Simulation summary

compound; space group; case; method; remark; result
(010) orthorhombic PdNiGe₂ surface; No. 26; 18.0 Å film; DFT-PBE; -; density of states within about 0.2 eV of the Fermi level 0.407 states/eV per atom
Ga3AsSb2; I-4m2; Sn substituting for As, 1 in 5; DFT (LDA); doubtful: it includes the strain energy of another functional's geometry; substitution energy 0.8 eV
rhombohedral LaBiScAlO₆; No. 146; -; DFT (LDA); -; mean electron mass 0.48 m_e
SrLaAlO4; I4mm; Br substituting for O (site 2 of 3), 1 in 20; DFT-PBEsol; -; substitution energy 5.1 eV
orthorhombic ordered TiSe₀.₅S₀.₅; No. 44; -; DFT-PBE; -; "lattice constant a 3.346 Å; lattice constant b 6.626 Å; lattice constant c 5.799 Å"
orthorhombic CuSn₄; No. 68; -; DFT-PBEsol; -; density of states within about 0.2 eV of the Fermi level 0.429 states/eV per atom
1T-HfS2; P-3m1; sheet, 2 layers; DFT-r2SCAN; -; electron affinity 5.2 eV
(110) tetragonal ordered LiCl₀.₅Br₀.₅ surface; No. 123; 10.7 Å film; PBE+D3(BJ); -; ionization energy 6.9 eV
WMoN2; P3m1; neutral W vacancy (site 1 of 2), 32-atom cell, from the pure elements; DFT-PBE; doubtful: it includes the strain energy of another functional's geometry; defect formation energy -0.2 eV
trigonal TiCuAl₃; No. 156; Rh-for-Cu substitution, 1 in 6; PET-MAD-S 1.6 (machine-learned potential); -; substitution energy -1.4 eV
(100) monoclinic Hf₃ZrTi₂N₆ surface; No. 12; 9.4 Å film; DFT-PBEsol; -; surface energy 3.0 J/m2
(0001) 4H-carbon surface; -; 16.5 Å film, hydrogen-capped; DFT-r2SCAN; -; surface energy relative to the bulk and H2 molecules -1.014 J/m²